Computed values

Within r2SCAN, YFe2P2 (I4/mmm) is found to have a bulk modulus B of 108 GPa.
As₂MnSr₂ (No. 72) was studied in r2SCAN+rVV10, where its b-axis hole effective mass equals 0.80 m0, its a-axis hole mass m_h,a equals 2.1 m0 and its m_h* along c equals 3.1 m0.
Li2La3Pb4 (C2/m) was studied in r2SCAN, where its Pb 6p orbital occupancy per atom equals 2.9 and its DOS-weighted average of E − E_F over occupied Pb 6p states equals -1.80 eV.
Within r2SCAN, Ag₃Ga₂Zn₄ (No. 156) is found to have a V/N of 16 Å³/atom.
Within r2SCAN, InK₆Sn₂ (No. 166) is found to have an unscreened plasma energy of the conduction electrons of 2.06 eV, an unscreened plasma energy (minimum over polarisation directions) of 1.06 eV, an energy of the lowest plasmon mode of 6.79 eV, an opaque-surface solar absorptance α_sol of 61 %, a T_vis of a 10 nm film of 50 % and a spectral width of the hyperbolic regime of 0.32 eV.
Within r2SCAN, AgCr₂K₃O₈ (No. 164) is found to have a hole effective mass in the ab plane of 12 m0.
Within r2SCAN, Ni₂P₄U₃ (No. 12) is found to have a minimum Ni–P interatomic distance of 2.25 Å and a minimum U–P interatomic distance of 2.73 Å.
Within r2SCAN, AuIn₄Pd₅ (No. 123) is found to have an optical reflectivity R at 450 nm of 43 %, an optical reflectivity R at 550 nm of 52 %, an optical reflectivity R at 633 nm of 66 % and an optical reflectivity R at 650 nm of 68 %.
GePt₈Sr₃ (No. 160) was studied in r2SCAN, where its plasma energy equals 3.34 eV, its Fermi-surface rms average of v_F equals 3.88 ×10⁵ m/s, its resistivity–mean free path product (ρλ) equals 18.4 ×10⁻¹⁶ Ω m², its ω_p,min equals 3.26 eV, its highest plasma frequency ω_p in any direction equals 3.37 eV and its ρ_0λ along the best axis equals 18.3 ×10⁻¹⁶ Ω m².
Within HSE06, Ta12O29(PO4) (C2) is found to have a calculated E_g of 0.0 eV.
CsAgSrCl4 (P21/m) was studied in r2SCAN+rVV10 shifted to the HSE06 gap, where its b-axis refractive index at 589 nm equals 1.72, its refractive index n at 49° from [100] (λ = 589 nm) equals 1.75 and its refractive index at 589 nm at 28° to the c axis equals 1.77.
ordered Hf₀.₅Ti₀.₅Pt₃ (No. 123) was studied in r2SCAN, where its Im ε_inter at ħω = 3 eV equals 28 and its Im ε_inter at ħω = 5 eV equals 8.8.
Within r2SCAN+U, O₁₅SrV₁₀ (No. 64) is found to have a shear modulus of 84.9 GPa, a modulus of elasticity in tension of 219 GPa, a Poisson's coefficient ν of 0.29, a mass density of 5.00 g/cm3, a hydrostatic bulk modulus of 172 GPa and an A^U of 0.15.
Within r2SCAN, TlAc2PuO8 (P2/m) is found to have an energy above hull (E_hull) of 47 meV per atom, a cohesive energy of 5.53 eV per atom, a mass density of 8.85 g/cm3 and a formation enthalpy with spin-orbit coupling of -2.650 eV per atom.
CaSn₂Te₄ (No. 63) was studied in r2SCAN+rVV10, where its formation energy from the elements equals -0.6 eV per atom.
Rb2CuAsCl6 (Fm-3m) was studied in r2SCAN with spin–orbit coupling, where its r²SCAN bandgap including SOC equals 0.63 eV.